First-principles data

1. Si2H6* on Si-terminated HfSi(210) (cell axes b < c < a): rev-vdW-DF2 minimum bond length from adsorbed-species silicon to surface hafnium 2.76 Å, minimum bond length from adsorbed-species hydrogen to surface hafnium 1.97 Å, longest silicon-hydrogen bond length in the adsorbate 1.65 Å, intramolecular Si–Si bond length of the adsorbed species 2.38 Å
2. SiH2 bound to hydroxylated monoclinic HfO2(-111), areal OH densities: terminal 2.3/nm², bridging 2.3/nm², adsorbed without dissociation, 0.76/nm²: r2SCAN+rVV10 min. d(Si–Hf), adsorbate Si to surface Hf 2.79 Å, min. d(Si–O), adsorbate Si to surface O 1.81 Å, largest-magnitude change in Si-H bond length on adsorption (signed) -0.024 Å